First-principles data

strontium nitride hydride in R-3m, No. 166, (10-10) surface, slab thickness = 5.4 Å by PET-MAD-S 1.6+D3(BJ) (machine-learned potential) -> surface energy γ 1.1 J m⁻²
Rh<sub>3</sub>Ga in I4/mmm, No. 139, (100) surface, slab thickness = 7.7 Å by rMS-RPBEl (remark: doubtful: it includes the strain energy of another functional's geometry) -> surface energy γ 2.2 J m⁻²
Ca<sub>3</sub>Zn<sub>2</sub>Ga in P4/mmm, No. 123, (110) surface, slab thickness = 10.2 Å by LDA (remark: doubtful: it includes the strain energy of another functional's geometry) -> surface energy γ 0.9 J m⁻²
Ti2MoPd in Fm-3m, (110) surface, 4.4 Å film by PET-MAD-S 1.6 (machine-learned potential) -> surface energy γ 2.4 J m⁻²
Pb<sub>2</sub>Ti<sub>3</sub>O<sub>8</sub> in C2/m, No. 12, (110) surface, slab thickness = 5.3 Å by PBEsol -> surface energy γ 0.6 J m⁻²
Co<sub>2</sub>GaGe in Fm-3m, No. 225, (110) surface, slab thickness = 8.1 Å by HSE12s (remark: doubtful: it includes the strain energy of another functional's geometry) -> surface energy γ 0.2 J m⁻²
BaAsF in Cmcm, No. 63, (110) surface, slab thickness = 8.5 Å by HSE06 (remark: doubtful: it includes the strain energy of another functional's geometry) -> surface energy γ 0.6 J m⁻²
Ca<sub>2</sub>Pd<sub>2</sub>Ga in C2/c, No. 15, (010) surface, slab thickness = 5.6 Å by HSE06 (remark: doubtful: it includes the strain energy of another functional's geometry) -> surface energy γ 1.0 J m⁻²
Ba2BiSbO6 in C2/m, (010) surface, 9.0 Å film by HISS (remark: doubtful: it includes the strain energy of another functional's geometry) -> surface energy γ 1.0 J m⁻²
SrHN in I4mm, No. 107, (110) surface, slab thickness = 10.6 Å by WC (remark: doubtful: it includes the strain energy of another functional's geometry) -> surface energy γ 0.2 J m⁻²
Nb3Cr in Fm-3m, (110) surface, 11.2 Å film by PBEsol -> surface energy γ 2.5 J m⁻²
MgGa<sub>2</sub>GeN<sub>4</sub> in I-42m, No. 121, (100) surface, slab thickness = 9.2 Å by r2SCAN+SOC (remark: doubtful: it includes the strain energy of another functional's geometry) -> surface energy γ 3.3 J m⁻²